First-principles data

Calculations on Zr on Hf's site next to interstitial O in monoclinic HfO2 (space group P21/c) (charge +2, atom: Hf with 8 O at 2.04 to 2.27 Å, 2.3 Å from the defect) with r2SCAN ΔSCF (remark: such values missed their lab check, which had only other elements; the frozen core may make Hf's shifts 10 to 20% too large) yield a ΔBE(Hf 4f) vs. defect-free bulk of 0.73 eV, an initial-state Hf 4f binding-energy shift with respect to the pristine crystal of 0.75 eV and a final-state contribution to the Hf 4f core-level shift relative to the perfect crystal of -0.02 eV.